Computed values

Within PET-OMat-S (machine-learned potential), Mn₄Ru₄Rh₄SiGe₃ in P-43m, no. 215 is found to have a formation energy of -0.39 eV/atom. Within r2SCAN+rVV10, Pb substituting for Bi in BiTeO3I in P21/c (1 in 4) (remark: doubtful) is found to have a net spin moment of the cell of 0.391 μB and a largest spin moment on one atom of 0.288 μB. Within r2SCAN+SOC, the (100) surface of BaPt4Si4 in I4/m (16.9 Å film) (remark: doubtful: it includes the strain energy of another functional's geometry) is found to have a surface energy of 1.27 J/m2. Within PBEsol, the (110) surface of Pt5Cu in P4/mmm (5.8 Å film) is found to have a work function of 5.66 eV.